C₂H₈N₄O₆Zn in P1̄
functional: r2SCAN+rVV10
energy of formation: -0.79 eV per atom

Er₃Ru₄Ge₁₃ in Pm3̄n
functional: r2SCAN meta-GGA
energy of formation: -0.42 eV per atom

La₂AgGaS₅ in Cmc2₁
functional: r2SCAN meta-GGA
energy of formation: -1.64 eV per atom

GeVO4 in I-4
functional: r2SCAN+U
energy of formation: -2.04 eV per atom

PtZn₂Ga in C2/m
functional: r2SCAN meta-GGA
energy of formation: -0.40 eV per atom

Ca₂TiTaN₄ in P2/m
functional: r2SCAN meta-GGA
energy of formation: -1.56 eV per atom

Na7PaS6 in R3
functional: r2SCAN meta-GGA
energy of formation: -1.47 eV per atom

Y5Fe2Se2 in Cmcm
functional: r2SCAN meta-GGA
energy of formation: -0.83 eV per atom

CaPtTeO6 in P-31c
functional: r2SCAN meta-GGA
energy of formation: -1.57 eV per atom

Ca₅C₄S in Cm
functional: r2SCAN meta-GGA
energy of formation: -0.56 eV per atom

CoNi in C2/m
functional: r2SCAN meta-GGA
energy of formation: 0.01 eV per atom

Tl₃PbPu₂S₆ in C2/m
functional: r2SCAN+rVV10
energy of formation: -1.21 eV per atom

Mg₂CoWO₆ in P2₁/c
functional: r2SCAN+U
energy of formation: -2.35 eV per atom

RbLaMgS₃ in Cmcm
functional: r2SCAN+rVV10
energy of formation: -1.95 eV per atom

TaOs₃Be₈ in P3m1
functional: r2SCAN meta-GGA
energy of formation: -0.40 eV per atom

DyHo₂YN₄ in P2/m
functional: r2SCAN meta-GGA
energy of formation: -2.01 eV per atom